compound & symmetry & theory & remark & bulk modulus B [GPa] \\
\hline
ZnSnAsSb & R3m & PET-OMat-S (machine-learned potential) & - & 40 \\
PdNiAuIn & Pmmm & SevenNet-0 (machine-learned potential) & doubtful: it relaxed to a cell whose proportions differ from the given one's by over 8% & 130 \\
MgZnSe$_2$ & P3m1 & PBEsol & - & 55 \\
Ca$_4$TeSBr$_2$ & P2/m & PET-OMat-S (machine-learned potential) & - & 30 \\
MgHg$_4$SeTe$_4$ & R3m & PBEsol & - & 42 \\
BaRu$_2$BP & I4mm & SevenNet-l3i5 (machine-learned potential) & - & 90 \\
MoPt$_2$Se$_4$Te$_2$ & C2/m & r2SCAN+rVV10 & - & 46 \\
SnPb$_3$ & R3m & r²SCAN & - & 32 \\
SrFe$_2$O$_6$ & P$\bar{3}$1m & PBEsol & not the ground state & 114 \\
Ca2Mg2SnGe & Imma & PBEsol & - & 45 \\
V$_7$Al & Cmmm & PBEsol & - & 182 \\
InGa$_4$P$_2$As$_3$ & R3m & PET-OMAD-S (machine-learned potential) & - & 66 \\
ScZr3Ge2 & P-4m2 & PBEsol & - & 115 \\
Sr$_2$SnO$_2$Se$_2$ & C2/m & PBEsol & - & 56 \\
PtZnAg$_2$ & P$\bar{6}$m2 & SevenNet-0 (machine-learned potential) & - & 119 \\
LaPtBiO$_6$ & P312 & MACE-MPA-0 (machine-learned potential) & - & 116 \\
HgAlTlSnBr4 & Cm & PET-MAD-S 1.6 (machine-learned potential) & doubtful: it relaxed to a cell whose proportions differ from the given one's by over 8% & 14 \\
Nb$_2$FeNiSn$_2$ & I$\bar{4}$2d & PET-OMat-S (machine-learned potential) & - & 147 \\
NaScBi$_2$O$_6$ & R3 & MACE-MPA-0 (machine-learned potential) & - & 95 \\
Zn$_3$GaAlS$_6$ & R3m & MACE-MPA-0 (machine-learned potential) & - & 69 \\
ZnPb$_2$SnTe$_4$ & P2/m & SevenNet-l3i5 (machine-learned potential) & - & 39 \\
Ta$_2$WMoN$_4$ & P3m1 & PET-OMAD-S (machine-learned potential) & - & 341 \\
FeNi$_2$ZnN & P4/mmm & PBEsol & - & 208 \\
NbSiBi & P4/nmm & HSE06 & - & 129 \\
LiCd$_2$InSe$_4$ & I$\bar{4}$2m & PET-MAD-S 1.6+D3(BJ) (machine-learned potential) & - & 42 \\
CdGaBiTe$_2$Se$_2$ & C2 & PBEsol & - & 34 \\
ScAgZn2 & F-43m & HSE06 & - & 86 \\
Ti2N & P-3m1 & PET-OMat-S (machine-learned potential) & doubtful: the cell is unstable against strain in DFT & 162 \\
Sc$_2$Si$_4$O$_{11}$ & P$\bar{1}$ & MACE-MPA-0+D3(BJ) (machine-learned potential) & - & 76 \\
CsHSe & Pm & r2SCAN+rVV10 & - & 16 \\
IrCu & I41/amd & PET-OMat-S (machine-learned potential) & - & 233 \\
Nb$_2$Mo$_3$ & I4/mmm & PBEsol & - & 240 \\